* Na2Li2BaP2 [R-3m, rhombohedral]: DFT (PBEsol) formation energy -0.67 eV per atom
* Cd4STe3 [P3m1, trigonal]: r²SCAN+D3(BJ) formation energy -0.57 eV per atom
* ZrCo2As2 [I4/mmm]: TPSS (remark: doubtful: it includes the strain energy of another functional's geometry) formation energy -0.51 eV per atom
* Y7ScO4 [C2, monoclinic]: r2SCAN meta-GGA formation energy -2.07 eV per atom
* Ti3RuAl2 [P4/mmm, tetragonal]: MACE-MPA-0 (machine-learned potential) formation energy -0.45 eV per atom
* BaPbW2O6 [Fm-3m, cubic]: RPA@r²SCAN formation energy -2.07 eV per atom
* NaLi7O4 [Imm2, orthorhombic]: r2SCAN meta-GGA formation energy -1.80 eV per atom
* KInSe [Cmcm, orthorhombic]: PET-OMat-S (machine-learned potential) formation energy -0.58 eV per atom
* CaHfIr2Al [I-4m2, tetragonal]: DFT (PBEsol) formation energy -0.70 eV per atom
* Hf4RhIn [P4/mmm]: PET-OMAD-S (machine-learned potential) formation energy -0.41 eV per atom
* In3Se2S2 [C2/m, monoclinic]: DFT (PBEsol) formation energy -0.53 eV per atom
* ScIn3AlN5 [R3m, rhombohedral]: HSE06 hybrid DFT formation energy -0.52 eV per atom
* Ta2Ru [I4/mmm]: SevenNet-l3i5 (machine-learned potential) formation energy -0.34 eV per atom
* MgLa2SiO6 [R-3, rhombohedral]: SOGGA11 (remark: doubtful: it includes the strain energy of another functional's geometry) formation energy -2.72 eV per atom
* CaAu2Ga3 [P6/mmm]: TM formation energy -0.42 eV per atom
* V4CN [P-3m1, trigonal]: HSE06 hybrid DFT formation energy -0.83 eV per atom
* Ga4AlSb3As2 [Imm2, orthorhombic]: HSE06 hybrid DFT (remark: doubtful: it includes the strain energy of another functional's geometry) formation energy -0.32 eV per atom
* Fr2CsK3Br6 [C2/m, monoclinic]: DFT (PBEsol) formation energy -1.84 eV per atom
* CaLa2CuAl3Ge2 [Amm2, orthorhombic]: PET-OMat-S (machine-learned potential) formation energy -0.58 eV per atom
* RbKNaSb [P63mc, hexagonal]: DFT (PBEsol) formation energy -0.42 eV per atom
* Mg3Sc2Ru [P4/mmm, tetragonal]: HSE06 hybrid DFT formation energy -0.36 eV per atom
* Sc3Tl2InS6 [C2/m, monoclinic]: DFT (PBEsol) formation energy -1.39 eV per atom
* Ga2AlInP4 [Cm]: r2SCAN meta-GGA formation energy -0.34 eV per atom
* CsRbPdCl4 [Pmmm, orthorhombic]: r²SCAN+SOC formation energy -1.64 eV per atom
* Ca3PBrI2 [Pm, monoclinic]: DFT (PBEsol) (remark: doubtful: it relaxed to a cell whose proportions differ from the given one's by over 8%) formation energy -1.58 eV per atom
* CaSnSeO6 [P312, trigonal]: DFT (PBEsol) formation energy -1.62 eV per atom
* lithium hexafluorotantalate (LiTaF6) [C2/m, monoclinic]: r²SCAN+D3(BJ) formation energy -3.48 eV per atom
* Ba2SnSbO6 [Fm-3m, cubic]: HSE06 hybrid DFT (remark: doubtful: it includes the strain energy of another functional's geometry) formation energy -2.15 eV per atom
* V2PdGa [P4/mmm, tetragonal]: HSE06 hybrid DFT (remark: doubtful: it includes the strain energy of another functional's geometry) formation energy -0.35 eV per atom
* cobalt digermanide (CoGe2) [C2/m, monoclinic]: DFT (PBEsol) formation energy -0.20 eV per atom
* La3YSe6 [P3m1, trigonal]: LAK (remark: doubtful: it includes the strain energy of another functional's geometry) formation energy -2.14 eV per atom
* Pt3Zn [Cmmm, orthorhombic]: rev-vdW-DF2 formation energy -0.32 eV per atom